DFT results

According to PBEsol, Cs2AuBi in Cmcm has a transverse speed of sound in a polycrystal of 0.820 km/s and an elastic Debye temperature of 78.65 K.
According to r2SCAN+D3(BJ), monoclinic SiH<sub>4</sub> in C2/c (P = 8 GPa) (remark: doubtful: two programs disagree under rev-vdW-DF2) has a volume of 7.8 Å³ per atom.
At the PBEsol level, monoclinic TlCuTiSe<sub>3</sub> in P2<sub>1</sub>/m shows a volume of 22.0 Å³ per atom.
At the LDA level, MnZn2 in P4/mmm (remark: not the ground state) shows a volume of 14.9 Å³ per atom.
According to MACE-MPA-0 (machine-learned potential), cubic Laves phase HoAl<sub>2</sub> (remark: not the ground state) has a formation energy of -0.52 eV per atom.
At the PBEsol level, orthorhombic Sr<sub>4</sub>Ag<sub>3</sub>Sn in Pmm2 (biaxially strained by +1% in the (001) plane) shows a density of states within about 0.2 eV of the Fermi level of 0.692 states/eV per atom and a mean in-plane stress, positive in tension of 0.507 GPa.
According to PET-MAD-S 1.6 (machine-learned potential), hexagonal TaC in P-62m has a formation energy of -0.31 eV per atom. When TaC (Fm-3m) is measured, the formation enthalpy is -34.3 kcal/mol, or -0.744 eV/atom (298 K).
At the DD-RSH-CAM level, tetragonal CsKCa<sub>2</sub>As<sub>2</sub> in P4mm shows a theoretical smallest direct gap of 2.562 eV and a median energy of the optical transitions of 4.853 eV.